DFT results

r2SCAN+rVV10 run on Si(100)-2×1 saturated with coadsorbed OH and H (one pair per dimer, all OH on one side of the row), reaction O-H* + SiH(NMe2)3 → O-SiH(NMe2)2* + HNMe2 (first ligand exchange), simulation box cross-sectional area: 1.18 nm2 finished: change in the slab's outward dipole per supercell on going from the initial surface to the saddle point = 0.79 e Å, Hirshfeld net atomic charge of the reacting oxygen in the activated complex = -0.36 e, Hirshfeld net atomic charge of the reacting hydrogen in the activated complex = 0.09 e, Hirshfeld net atomic charge of the reacting silicon in the activated complex = 0.44 e, Hirshfeld net atomic charge of the reacting nitrogen in the activated complex = -0.06 e, change in outward dipole moment per cell from the pre-reaction to the post-reaction surface (any gaseous product removed) = 0.31 e Å